Calculated properties

formula, functional, calculated bandgap [eV]
langbeinite (K2Mg2(SO4)3), DD-r²SCANH, 10.50